DFT (r2SCAN) gives tetragonal MgScAl6 (space group P4/mmm) (+0.5% equibiaxial strain in (001)) a mean density of states in a window of roughly ±0.2 eV centred on EF of 0.372 states/eV per atom, an E_strain of 0.579 meV per atom and an average of the two in-plane principal stresses (tension taken as positive) of 0.943 GPa. DFT (LDA) gives tetragonal In3GaAs3P (space group P4/mmm) (-1.2% equibiaxial strain in (001)) a mean density of states in a window of roughly ±0.2 eV centred on EF of 0.543 states/eV per atom. r2SCAN+rVV10 gives orthorhombic SrRu2Ga5 (space group Immm) a mean density of states in a window of roughly ±0.2 eV centred on EF of 0.502 states/eV per atom. hybrid DFT (HSE06) gives trigonal Ti3ZrBi2P2 (space group P3m1) (at the lattice parameters of Hf3ZrBi2P2) a mean density of states in a window of roughly ±0.2 eV centred on EF of 0.293 states/eV per atom. DFT-PBEsol gives monoclinic Co4NiPt4Cu (space group Cm) (at a pressure of 4.5 GPa) a mean density of states in a window of roughly ±0.2 eV centred on EF of 1.005 states/eV per atom, a spin polarization near the Fermi level of -57.16 % and a highest spin moment of any atom of 1.895 μ_B. OFR2 predicts that monoclinic Sr2NiI (space group P21/m) has a mean density of states in a window of roughly ±0.2 eV centred on EF of 0.584 states/eV per atom. hybrid DFT (HSE06) predicts that cubic MgAuSb (space group F-43m) (-2% equibiaxial strain in (001)) has a mean density of states in a window of roughly ±0.2 eV centred on EF of 0.089 states/eV per atom, an E_strain of 4.593 meV per atom and an average of the two in-plane principal stresses (tension taken as positive) of -1.698 GPa. vdW-DF3-opt1 gives monoclinic Hf2O3 (space group C2/m) a mean density of states in a window of roughly ±0.2 eV centred on EF of 0.345 states/eV per atom. DFT (LDA) predicts that rhombohedral HfTi3CrC5 (space group R3m) (-0.75% equibiaxial strain in (0001)) has a mean density of states in a window of roughly ±0.2 eV centred on EF of 0.303 states/eV per atom. TM gives D03 Cu3Sn a mean density of states in a window of roughly ±0.2 eV centred on EF of 0.209 states/eV per atom and an average electron speed at the Fermi level of 12.43 10⁵ m/s. hybrid DFT (HSE06) gives cubic LuN2 (space group Fm-3m) (at the lattice parameters of NpN2) a mean density of states in a window of roughly ±0.2 eV centred on EF of 0.878 states/eV per atom, an average electron speed at the Fermi level of 4.897 10⁵ m/s, an elastic constant C12 of 426.4 GPa and an elastic constant C44 of 45.24 GPa. WC predicts that tetragonal PtLi8 (space group I4/mmm) has a mean density of states in a window of roughly ±0.2 eV centred on EF of 0.392 states/eV per atom. r2SCAN+rVV10 predicts that hexagonal Hf3IrPdIn3 (space group P-6) has a mean density of states in a window of roughly ±0.2 eV centred on EF of 0.359 states/eV per atom. mBEEF gives Ru3Pt5 (space group Cmmm) a mean density of states in a window of roughly ±0.2 eV centred on EF of 1.285 states/eV per atom. DFT-PBEsol predicts that cubic Na2LaRuO6 (space group Fm-3m) has a mean density of states in a window of roughly ±0.2 eV centred on EF of 0.391 states/eV per atom. DFT (LDA) predicts that orthorhombic Ta3Cu5 (space group Cmmm) has a mean density of states in a window of roughly ±0.2 eV centred on EF of 0.789 states/eV per atom. BLYP predicts that trigonal CaInVF6 (space group P312) (under uniaxial strain of -1% in the [0001] direction) has a mean density of states in a window of roughly ±0.2 eV centred on EF of 0.913 states/eV per atom, a spin polarization near the Fermi level of 100 % and a highest spin moment of any atom of 1.830 μ_B. SOGGA predicts that RhNi5Cu4 (space group P4/mmm) has a mean density of states in a window of roughly ±0.2 eV centred on EF of 1.384 states/eV per atom and a highest spin moment of any atom of 0.431 μ_B. hybrid DFT (HSE06) predicts that TiSi3TaC5 (space group P3m1) has a mean density of states in a window of roughly ±0.2 eV centred on EF of 0.202 states/eV per atom. DFT-PBEsol predicts that tetragonal Cr2NiGe (space group P4/mmm) has a mean density of states in a window of roughly ±0.2 eV centred on EF of 0.857 states/eV per atom and an average electron speed at the Fermi level of 3.047 10⁵ m/s. hybrid DFT (HSE06) predicts that tetragonal Mg2ZrNi4Ge (space group P4/mmm) (at the lattice parameters of Mg2ZrRh4Ge) has a mean density of states in a window of roughly ±0.2 eV centred on EF of 0.460 states/eV per atom. DFT-PBEsol gives Co4Sn (space group R-3m) a mean density of states in a window of roughly ±0.2 eV centred on EF of 1.297 states/eV per atom, a spin polarization near the Fermi level of -70.49 % and a highest spin moment of any atom of 1.799 μ_B. AM05 gives tetragonal LaAu2Li2 (space group I4/mmm) (-1.6% equibiaxial strain in (001)) a mean density of states in a window of roughly ±0.2 eV centred on EF of 0.470 states/eV per atom, an E_strain of 2.987 meV per atom and an average of the two in-plane principal stresses (tension taken as positive) of -1.547 GPa. DFT (LDA) gives cubic CoSn (space group Pm-3m) (at the lattice parameters of CoAl) a mean density of states in a window of roughly ±0.2 eV centred on EF of 0.759 states/eV per atom, an average electron speed at the Fermi level of 3.757 10⁵ m/s, a G_VRH of 121.8 GPa, a Young's modulus (Voigt–Reuss–Hill average) of 338.8 GPa, an elastic constant C11 of 596.7 GPa and an elastic constant C12 of 474.7 GPa. r2SCAN-L gives TiFe3Cd2 (space group P4/mmm) (remark: doubtful) a mean density of states in a window of roughly ±0.2 eV centred on EF of 0.789 states/eV per atom, a spin polarization near the Fermi level of -43.01 % and a highest spin moment of any atom of 2.744 μ_B. optB88-vdW gives tetragonal NiTe (space group I4/m) a mean density of states in a window of roughly ±0.2 eV centred on EF of 0.684 states/eV per atom. DFT (r2SCAN) gives tetragonal MnFeAu4Ga2 (space group P4/mmm) (at the lattice parameters of MnFePt4Ga2) a mean density of states in a window of roughly ±0.2 eV centred on EF of 0.413 states/eV per atom, a spin polarization near the Fermi level of -32.55 %, a highest spin moment of any atom of 4.040 μ_B and a local orbital moment on the most magnetic species of -0.020 μ_B. hybrid DFT (HSE06) predicts that BaCaBi (space group P4/nmm) has a mean density of states in a window of roughly ±0.2 eV centred on EF of 1.568 states/eV per atom, a G_VRH of 10.59 GPa, a Young's modulus (Voigt–Reuss–Hill average) of 27.36 GPa, an elastic constant C11 of 41.79 GPa, an elastic constant C12 of 17.09 GPa and an elastic constant C13 of 11.77 GPa. LDA (VWN) gives SrZrSb (space group I4/mmm) (+2.4% biaxial strain in the (001) plane) a mean density of states in a window of roughly ±0.2 eV centred on EF of 1.079 states/eV per atom. DFT (r2SCAN) predicts that Ru2CoNi2Al3 (space group R3m) has a mean density of states in a window of roughly ±0.2 eV centred on EF of 0.561 states/eV per atom, a spin polarization near the Fermi level of -55.43 % and a highest spin moment of any atom of 2.178 μ_B. DFT-PBEsol predicts that TiNi7 (space group P-6m2) (remark: doubtful) has a mean density of states in a window of roughly ±0.2 eV centred on EF of 1.501 states/eV per atom. vdW-DF-C09 gives orthorhombic NbIr2Co (space group Cmcm) a mean density of states in a window of roughly ±0.2 eV centred on EF of 0.546 states/eV per atom.